Computed values

GGA-PBE gives NiPdGeSi(100) surface (Pmn21) (10.0 Å film) (remark: doubtful) a density of states within about 0.2 eV of the Fermi level of 0.368 states/eV per atom.

GGA-PBE predicts that AlAuMn2(110) surface (Pmmm) (6.7 Å film) has a density of states within about 0.2 eV of the Fermi level of 0.858 states/eV per atom, a spin polarisation near the Fermi level of -57.62 % and a largest spin moment on one atom of 3.417 μB.

PW91 predicts that the (100) surface of PdSe2 (Pa-3) (12.6 Å film) has a density of states within about 0.2 eV of the Fermi level of 0.459 states/eV per atom.

r²SCAN gives L10 PdNi a density of states within about 0.2 eV of the Fermi level of 1.260 states/eV per atom, a mean Fermi velocity of 3.299 10⁵ m/s, a spin polarisation near the Fermi level of -77.83 % and a largest spin moment on one atom of 0.944 μB.

r²SCAN gives LiZr(100) surface (P4/nmm) (6.0 Å film) a density of states within about 0.2 eV of the Fermi level of 1.068 states/eV per atom.

LDA gives Ta3Hf2(100) surface (C2/m) (13.8 Å film) a density of states within about 0.2 eV of the Fermi level of 1.192 states/eV per atom.

GGA-PBE gives the (110) surface of InGaSe2 (P4/mmm) (11.3 Å film) a density of states within about 0.2 eV of the Fermi level of 0.397 states/eV per atom.

GGA-PBEsol predicts that Al2CuPt(100) surface (P21) (4.7 Å film) has a density of states within about 0.2 eV of the Fermi level of 0.344 states/eV per atom.

WC predicts that a (010) surface slab of ordered Ta0.25Nb0.75Ru (about 12 Å thick (on the ordered crystal's own axes)) has a density of states within about 0.2 eV of the Fermi level of 0.870 states/eV per atom.

r²SCAN gives a (101) surface slab of CuO (about 8 Å thick) a density of states within about 0.2 eV of the Fermi level of 0.678 states/eV per atom.

GGA-PBEsol gives GaAgSeTe(010) surface (Cm) (5.9 Å film) (remark: doubtful: the cells may differ in a second way, such as a distortion that only some of them made, so their differences needn't come from the stated change) a density of states within about 0.2 eV of the Fermi level of 0.589 states/eV per atom.

GGA-PBEsol predicts that the (001) surface of In (I4/mmm) (15.7 Å film) has a density of states within about 0.2 eV of the Fermi level of 0.472 states/eV per atom.